Calculated properties

Formula & Case & Method & Remark & Trap depth E_c − E_t (+/−) [eV] \\
\hline
single Cl-for-O substitution in a low-density model of amorphous InGaZnO4 at 5.24 g/cm³ & on a threefold-coordinated O site with Ga (1.82, 1.89 Å) and Zn (2.03 Å) neighbors in the pristine host & r2SCAN meta-GGA & a learned potential made the glass; not checked against measurements; one site in one model & -0.53 \\